Calculated properties

## LaPt (space group Cmcm, #63), using the LaAu cell parameters
PBE results
density of states within about 0.2 eV of the Fermi level: 0.783 states/eV per atom
mean Fermi velocity: 5.162 10⁵ m/s

## Fe2CoPt2 (space group I4mm)
PBEsol results
remark: doubtful
density of states within about 0.2 eV of the Fermi level: 0.790 states/eV per atom
spin polarisation near the Fermi level: -27.87 %

## AuBSi (space group P6_3/mmc, #194), using the AgBSi cell parameters
LDA results
density of states within about 0.2 eV of the Fermi level: 0.163 states/eV per atom

## SrTi2HfO6 (space group P4/mmm)
PBE results
density of states within about 0.2 eV of the Fermi level: 0.450 states/eV per atom

## CoPd3 (space group P4/mmm, #123), pressure: 4 GPa
r2SCAN results
density of states within about 0.2 eV of the Fermi level: 0.800 states/eV per atom
mean Fermi velocity: 3.772 10⁵ m/s
spin polarisation near the Fermi level: -60.80 %
largest spin moment on one atom: 2.275 μB
experiment: CoPd3 (phase not stated) at ambient pressure: ordered moment 2 μB (for Co, neutron diffraction)

## Sn3Si (space group P3m1, #156), uniaxial strain ∥ [0001]: -2.25%
PBE results
density of states within about 0.2 eV of the Fermi level: 0.085 states/eV per atom
energy relative to the unstrained cell: 4.770 meV/atom
uniaxial stress, positive in tension: -2.116 GPa

## Sn6Ge3Si (space group R3m, #160), -0.8% equibiaxial strain in (0001)
rSCAN results
density of states within about 0.2 eV of the Fermi level: 0.123 states/eV per atom

## CdZn3 (space group Pmm2, #25), uniaxial strain ∥ [010]: +1.6%
PBEsol results
density of states within about 0.2 eV of the Fermi level: 0.286 states/eV per atom
mean Fermi velocity: 10.69 10⁵ m/s